{"formula": "InGaZnO4 in the amorphous phase", "case": "In atom (neighbours O at 2.03, 2.04, 2.05 and 2.09 Å; nearest metal Ga at 3.24 Å; 5.73 Å from the defect) at an O vacancy (charge +1; the missing O was bonded to 2 In, 1 Ga and 1 Zn; nearest metals In at 2.0 Å, Zn at 2.2 Å, Ga at 2.3 Å, In at 2.8 Å and Zn at 3.2 Å)", "xc": "r²SCAN", "remark": "a learned potential made the glass; it may ionize in a larger cell; this form is never the stable one in HSE06", "s-orbital spin population in the atom's PAW sphere [electrons]": 0.002, "α minus β p-electron population in the atom's PAW sphere [electrons]": 0.000, "local d spin magnetization in the PAW sphere [electrons]": 0.000}
{"formula": "amorphous In2O3", "case": "O atom (neighbours In at 2.14 Å (which has 5 O), In at 2.14 Å (5 O), In at 2.22 Å (5 O); 2.38 Å from the defect) at an O vacancy (charge +1; the missing O was bonded to 4 In; nearest metals In at 1.9 Å, In at 2.2 Å, In at 2.2 Å, In at 2.7 Å and In at 4.0 Å)", "xc": "HSE06 on r²SCAN geometries", "remark": "a learned potential made the glass; it may ionize in a larger cell; this form is never the stable one in HSE06", "s-orbital spin population in the atom's PAW sphere [electrons]": 0.004, "α minus β p-electron population in the atom's PAW sphere [electrons]": 0.039}
{"formula": "amorphous In-Ga-Zn-O (In:Ga:Zn = 1:2:1)", "case": "Ga atom (neighbours O at 1.81, 1.84 and 1.86 Å; nearest metal Zn at 2.86 Å; 3.18 Å from the defect) with the most spin in its sphere at an O vacancy holding one H (charge 0; as H on metal; the missing O was bonded to 1 In, 1 Ga and 1 Zn; nearest metals Ga at 1.8 Å, In at 2.1 Å, Zn at 2.5 Å, Ga at 2.9 Å and Zn at 3.1 Å)", "xc": "r²SCAN", "remark": "a learned potential made the glass; it may ionize in a larger cell; this form is never the stable one in HSE06", "s-orbital spin population in the atom's PAW sphere [electrons]": 0.055, "α minus β p-electron population in the atom's PAW sphere [electrons]": 0.077, "local d spin magnetization in the PAW sphere [electrons]": 0.014}
{"formula": "indium gallium oxide (amorphous, 2 In per 1 Ga)", "case": "In atom (neighbours O at 2.08, 2.12, 2.17, 2.21 and 2.42 Å; nearest metal In at 3.18 Å; 2.01 Å from the defect) at an O vacancy (charge +1; the missing O was bonded to 2 In and 1 Ga; nearest metals Ga at 1.9 Å, In at 2.0 Å, In at 2.7 Å, In at 3.3 Å and In at 3.5 Å)", "xc": "r²SCAN", "remark": "a learned potential made the glass; it may ionize in a larger cell; this form is never the stable one in HSE06", "s-orbital spin population in the atom's PAW sphere [electrons]": 0.033, "α minus β p-electron population in the atom's PAW sphere [electrons]": 0.032, "local d spin magnetization in the PAW sphere [electrons]": 0.010}
{"formula": "gallium zinc oxide (amorphous, 1 Ga per 1 Zn)", "case": "H atom (neighbours Ga at 1.61 Å (which has 3 O), Zn at 1.86 Å (3 O); nearest O at 2.63 and 2.66 Å) at an O vacancy holding one H (charge 0; as H on metal; the missing O was bonded to 2 Ga and 2 Zn; nearest metals Ga at 1.8 Å, Ga at 1.8 Å, Zn at 2.3 Å, Zn at 2.3 Å and Zn at 3.5 Å)", "xc": "LAK on r²SCAN geometries", "remark": "a learned potential made the glass; this form is never the stable one in HSE06", "s-orbital spin population in the atom's PAW sphere [electrons]": 0.020}
{"formula": "amorphous In-Ga-Zn-O (In:Ga:Zn = 2:1:1)", "case": "Ga atom (neighbours O at 1.84, 1.86 and 1.95 Å; nearest metal Zn at 2.83 Å; 1.81 Å from the defect) with the most spin in its sphere at an O vacancy (charge +1; the missing O was bonded to 1 Ga and 2 Zn; nearest metals Ga at 1.8 Å, Zn at 2.0 Å, Zn at 2.8 Å, Zn at 3.0 Å and Zn at 3.3 Å)", "xc": "LAK on r²SCAN geometries", "remark": "a learned potential made the glass; this form is never the stable one in HSE06", "s-orbital spin population in the atom's PAW sphere [electrons]": 0.118, "α minus β p-electron population in the atom's PAW sphere [electrons]": 0.116, "local d spin magnetization in the PAW sphere [electrons]": 0.003}
{"formula": "amorphous In-Ga-Zn oxide (In:Ga:Zn = 1:1:2)", "case": "O atom (neighbours Ga at 1.80 Å (which has 3 O), Zn at 1.94 Å (4 O), Zn at 1.96 Å (4 O); 3.21 Å from the defect) at an O vacancy (charge +1; the missing O was bonded to 1 In, 1 Ga and 2 Zn; nearest metals Zn at 1.8 Å, Ga at 1.9 Å, In at 2.2 Å, Zn at 2.4 Å and In at 3.4 Å)", "xc": "HSE06 on r²SCAN geometries", "remark": "a learned potential made the glass; it may ionize in a larger cell; this form is never the stable one in HSE06", "s-orbital spin population in the atom's PAW sphere [electrons]": 0.003, "α minus β p-electron population in the atom's PAW sphere [electrons]": 0.063}
{"formula": "gallium zinc oxide (amorphous, 2 Ga per 1 Zn)", "case": "Ga atom (neighbours O at 1.78, 1.83, 1.88 and 1.90 Å; nearest metal Ga at 2.97 Å; 4.34 Å from the defect) at an O vacancy (charge +1; the missing O was bonded to 3 Ga; nearest metals Ga at 1.8 Å, Ga at 1.8 Å, Ga at 2.6 Å, Ga at 3.5 Å and Ga at 3.5 Å)", "xc": "HSE06 on r²SCAN geometries", "remark": "a learned potential made the glass; this form is never the stable one in HSE06", "s-orbital spin population in the atom's PAW sphere [electrons]": 0.003, "α minus β p-electron population in the atom's PAW sphere [electrons]": 0.003, "local d spin magnetization in the PAW sphere [electrons]": 0.001}
{"formula": "amorphous In-Ga-Zn-O (In:Ga:Zn = 10:1:1)", "case": "O atom (neighbours In at 2.11 Å (which has 4 O), In at 2.14 Å (6 O), In at 2.20 Å (5 O), In at 2.21 Å (6 O); 2.64 Å from the defect) at an O vacancy (charge +1; the missing O was bonded to 4 In; nearest metals In at 2.2 Å, In at 2.2 Å, In at 2.3 Å, In at 2.3 Å and In at 3.4 Å)", "xc": "LAK on r²SCAN geometries", "remark": "a learned potential made the glass; it may ionize in a larger cell; this form is never the stable one in HSE06", "s-orbital spin population in the atom's PAW sphere [electrons]": 0.007, "α minus β p-electron population in the atom's PAW sphere [electrons]": 0.043}
{"formula": "amorphous In-Ga-Zn-O (In:Ga:Zn = 1:3:6)", "case": "O atom (neighbours Ga at 1.79 Å (which has 3 O), Ga at 1.83 Å (4 O), Zn at 2.10 Å (5 O); 3.11 Å from the defect) at an O vacancy (charge +1; the missing O was bonded to 1 Ga and 3 Zn; nearest metals Zn at 2.1 Å, Zn at 2.2 Å, Zn at 2.5 Å, Ga at 2.5 Å and Ga at 3.1 Å)", "xc": "HSE06 on r²SCAN geometries", "remark": "a learned potential made the glass; this form is never the stable one in HSE06", "s-orbital spin population in the atom's PAW sphere [electrons]": 0.006, "α minus β p-electron population in the atom's PAW sphere [electrons]": 0.062}
{"formula": "amorphous In-Ga-Zn-O (In:Ga:Zn = 2:1:3)", "case": "In atom (neighbours O at 2.05, 2.14, 2.20, 2.21 and 2.32 Å; nearest metal Zn at 3.02 Å; 2.32 Å from the defect) at an O vacancy (charge +1; the missing O was bonded to 1 In, 1 Ga and 1 Zn; nearest metals Ga at 2.0 Å, Zn at 2.2 Å, In at 2.3 Å, In at 2.9 Å and Zn at 3.2 Å)", "xc": "LAK on r²SCAN geometries", "remark": "a learned potential made the glass; this form is never the stable one in HSE06", "s-orbital spin population in the atom's PAW sphere [electrons]": 0.005, "α minus β p-electron population in the atom's PAW sphere [electrons]": 0.003, "local d spin magnetization in the PAW sphere [electrons]": 0.003}
{"formula": "amorphous In-Zn oxide (In:Zn = 1:2)", "case": "Zn atom (neighbours O at 1.93, 1.96 and 2.00 Å; nearest metal Zn at 2.86 Å; 1.95 Å from the defect) at an O vacancy holding one H (charge 0; as H on metal; the missing O was bonded to 1 In and 3 Zn; nearest metals In at 1.9 Å, Zn at 1.9 Å, In at 2.4 Å, In at 2.6 Å and Zn at 3.2 Å)", "xc": "HSE06 on r²SCAN geometries", "remark": "a learned potential made the glass; it may ionize in a larger cell; this form is never the stable one in HSE06", "s-orbital spin population in the atom's PAW sphere [electrons]": 0.047, "α minus β p-electron population in the atom's PAW sphere [electrons]": 0.042, "local d spin magnetization in the PAW sphere [electrons]": 0.002}
{"formula": "amorphous In-Ga-Zn-O (In:Ga:Zn = 1:3:2)", "case": "Ga atom (neighbours O at 1.82, 1.85, 1.86 and 1.92 Å; nearest metal In at 3.01 Å; 4.53 Å from the defect) at an O vacancy (charge +1; the missing O was bonded to 2 In, 1 Ga and 1 Zn; nearest metals In at 2.0 Å, In at 2.0 Å, Ga at 2.2 Å, Zn at 2.5 Å and Zn at 3.6 Å)", "xc": "HSE06 on r²SCAN geometries", "remark": "a learned potential made the glass; this form is never the stable one in HSE06", "s-orbital spin population in the atom's PAW sphere [electrons]": 0.008, "α minus β p-electron population in the atom's PAW sphere [electrons]": 0.009, "local d spin magnetization in the PAW sphere [electrons]": 0.001}
{"formula": "indium zinc oxide (amorphous, 1 In per 1 Zn)", "case": "Zn atom (neighbours O at 1.94, 1.95, 1.97 and 2.03 Å; nearest metal Zn at 2.82 Å; 4.09 Å from the defect) at interstitial H (charge 0; as H on metal; nearest metals Zn at 1.7 Å, In at 2.1 Å, Zn at 2.4 Å, Zn at 2.9 Å and In at 3.0 Å)", "xc": "r²SCAN", "remark": "a learned potential made the glass; the structure isn't a minimum in HSE06; this form is never the stable one in HSE06", "s-orbital spin population in the atom's PAW sphere [electrons]": 0.001, "α minus β p-electron population in the atom's PAW sphere [electrons]": 0.004, "local d spin magnetization in the PAW sphere [electrons]": 0.008}
{"formula": "gallium zinc oxide (amorphous, 5 Ga per 1 Zn)", "case": "Ga atom (neighbours O at 1.84, 1.87, 1.91, 1.97 and 2.08 Å; nearest metal Ga at 2.89 Å; 4.48 Å from the defect) at an O vacancy (charge +1; the missing O was bonded to 1 Ga and 2 Zn; nearest metals Ga at 1.9 Å, Zn at 2.3 Å, Zn at 2.5 Å, Ga at 3.3 Å and Ga at 3.5 Å)", "xc": "LAK on r²SCAN geometries", "remark": "a learned potential made the glass; this form is never the stable one in HSE06", "s-orbital spin population in the atom's PAW sphere [electrons]": 0.002, "α minus β p-electron population in the atom's PAW sphere [electrons]": 0.002, "local d spin magnetization in the PAW sphere [electrons]": 0.001}
{"formula": "amorphous In-Ga-Zn-O (In:Ga:Zn = 3:1:1)", "case": "In atom (neighbours O at 2.10, 2.13, 2.18, 2.18 and 2.21 Å; nearest metal Ga at 3.00 Å; 2.24 Å from the defect) at an O vacancy (charge +1; the missing O was bonded to 4 In; nearest metals In at 2.1 Å, In at 2.2 Å, In at 2.6 Å, In at 2.6 Å and In at 3.7 Å)", "xc": "LAK on r²SCAN geometries", "remark": "a learned potential made the glass; it may ionize in a larger cell; this form is never the stable one in HSE06", "s-orbital spin population in the atom's PAW sphere [electrons]": 0.028, "α minus β p-electron population in the atom's PAW sphere [electrons]": 0.020, "local d spin magnetization in the PAW sphere [electrons]": 0.006}